Task: estimate the HSE06 ΔSCF on r2SCAN+rVV10 geometries result for a surface Zn atom (bonded to 3 O, and to Cl of the adsorbate; 1.3 Å below the adsorbate-free surface's top heavy atom) beside the adsorbed product of the step O-H* + GaCl3 → O-GaCl2* + HCl on hydroxylated wurtzite ZnO(0001), with 5.6 bridging OH per nm² (coverage 0.92 per nm²) (remark: its lab check passed, but had no case like this; the slab has an unscreened polarization field; the slab's own field lowers the top's lines by roughly 0.2 eV against the substrate's; the product may have lower forms).
Answer: Zn 2p3/2 relative binding energy (substrate line set to zero) 0.72 eV